Crystal  Symmetry  Functional  Result
Bi2Ge2Te5  R3m  r²SCAN+rVV10  electron effective mass in the ab plane 0.26 m_e; electron effective mass along [001] 0.37 m_e
Rb₃PmHo₂Se₆ (rubidium promethium holmium selenide)  #12  r²SCAN+rVV10  me*[010] 0.46 m_e; conduction-band effective mass along a 0.46 m_e; conduction-band effective mass normal to the (001) plane 0.69 m_e
RaGd₂PdO₅ (radium gadolinium palladium oxide)  #127  r2SCAN  electron effective mass in the ab plane 5.6 m_e; electron effective mass along [001] 1.8 m_e
Li₃CuNp₂Se₆ (lithium copper neptunium selenide)  #12  r2SCAN  electron effective mass along a direction 5° from [100] 13 m_e; me*[010] 14 m_e; effective electron mass at 5° to the ab-plane normal 37 m_e
Cs₂CaCuCl₆ (cesium calcium copper chloride)  #139  r²SCAN+rVV10  electron effective mass in the ab plane 7.3 m_e; electron effective mass along [001] 5.9 m_e
KYGe₂Br₈  #2  r²SCAN+rVV10  electron effective mass along an axis tilted 3 degrees from [11̄0] 0.54 m_e; electron effective mass along an axis tilted 7 degrees from [111̄] 0.90 m_e; electron effective mass along an axis tilted 8 degrees from [111] 4.1 m_e
RbAgPuCl₆ (rubidium silver plutonium chloride)  #163  r²SCAN+rVV10  electron effective mass in the ab plane 36 m_e
Ba₂CrCl₆ (barium chromium chloride)  #14  r²SCAN+U+rVV10  electron effective mass in a direction tilted 10 degrees from the c axis 14 m_e; me*[010] 24 m_e; me* at 10° from the (100) plane normal 42 m_e
Ba₂HgB₂S₆  #12  r2SCAN  me*[010] 0.23 m_e; electron effective mass along a direction 2° from [100] 1.3 m_e; effective electron mass at 2° to the ab-plane normal 2.9 m_e
Ba₂Nb₆O₁₅(TeO₃)₂  #12  r2SCAN  me*[010] 0.57 m_e; electron effective mass along a direction 3° from [100] 1.9 m_e; effective electron mass at 3° to the ab-plane normal 3.5 m_e
Ag₂In₂SiSe₆  #9  r²SCAN+rVV10  electron effective mass along an axis tilted 3 degrees from [101̄] 0.16 m_e; electron effective mass along an axis tilted 3 degrees from [101] 0.18 m_e; me*[010] 0.19 m_e
La₅O₂NS₄  #12  r2SCAN  me*[010] 1.4 m_e; conduction-band effective mass along a 2.0 m_e; conduction-band effective mass normal to the (001) plane 3.2 m_e
KAg₂Hg₂F₇ (potassium silver mercury fluoride)  #44  r2SCAN  me*[010] 0.45 m_e; conduction-band effective mass along a 0.50 m_e; electron effective mass along [001] 0.65 m_e
KHg₂(SO₃)Cl₃  #36  r²SCAN+rVV10  electron effective mass along [001] 0.94 m_e; conduction-band effective mass along a 0.95 m_e; me*[010] 15 m_e
Ca2Si5N8  P21  r2SCAN  electron effective mass along an axis tilted 12 degrees from [101] 0.84 m_e; electron effective mass along an axis tilted 3 degrees from [101̄] 0.94 m_e; me*[010] 0.97 m_e
Rb2PaI2Cl4  I4/mmm  r²SCAN+rVV10  electron effective mass along [001] 41 m_e
CdMnPoO₆  #163  r2SCAN  electron effective mass in the ab plane 0.48 m_e; electron effective mass along [001] 0.91 m_e
K2SrHfTe4  P2/m  r²SCAN+rVV10  me*[010] 0.19 m_e; [101]-direction electron mass 1.7 m_e; electron effective mass along an axis tilted 3 degrees from [101̄] 26 m_e
LiBePO4  I-4  r2SCAN  electron effective mass in the ab plane 0.58 m_e; electron effective mass along [001] 0.61 m_e
K₂Ti₈O₁₇ (potassium titanium oxide)  #12  r2SCAN  conduction-band effective mass along a 6.3 m_e; me*[010] 7.3 m_e
Tl₂SnAs₂Se₆  #147  r²SCAN+rVV10  electron effective mass in the ab plane 0.41 m_e; electron effective mass along [001] 0.38 m_e
Ba₃IrO₆ (barium iridium oxide)  #128  r2SCAN  electron effective mass in the ab plane 2.0 m_e; electron effective mass along [001] 1.1 m_e
MgSe₂ (magnesium selenide)  #58  r2SCAN  conduction-band effective mass along a 0.31 m_e; electron effective mass along [001] 0.48 m_e; me*[010] 0.85 m_e
KVH₂Cl₈  #2  r²SCAN+rVV10  effective electron mass along a direction 14° from [010] 3.3 m_e; me* at 15° from the (100) plane normal 5.2 m_e; effective electron mass at 2° to the ab-plane normal 50 m_e
Na₂VAs₂ (sodium vanadium arsenide)  #72  r2SCAN  electron effective mass along [001] 0.13 m_e; conduction-band effective mass along a 5.8 m_e; me*[010] 9.8 m_e
Cs₃Al₂H₉ (cesium aluminum hydride)  #194  r2SCAN  electron effective mass in the ab plane 0.57 m_e; electron effective mass along [001] 0.45 m_e
Rb₂PaPuO₆ (rubidium protactinium plutonium oxide)  #123  r2SCAN  electron effective mass in the ab plane 5.4 m_e
C₁₈H₂₂N₄O₈  #2  r²SCAN+rVV10  conduction-band effective mass along a 1.6 m_e; electron effective mass along an axis tilted 19 degrees from [011̄] 42 m_e
BaSr₂CaCl₈ (barium strontium calcium chloride)  #47  r²SCAN+rVV10  me*[010] 0.79 m_e; conduction-band effective mass along a 0.88 m_e; electron effective mass along [001] 0.93 m_e
RbInSnAs₂ (rubidium indium tin arsenide)  #12  r²SCAN+rVV10  me*[010] 0.10 m_e; conduction-band effective mass along a 0.45 m_e; conduction-band effective mass normal to the (001) plane 38 m_e
C18H14N4OS  P21  r²SCAN+rVV10  me*[010] 6.7 m_e; me* at 19° from the (100) plane normal 25 m_e
Na₃Mg₂CoO₆ (sodium magnesium cobalt oxide)  #12  r²SCAN+U  me*[010] 2.4 m_e; conduction-band effective mass along a 4.2 m_e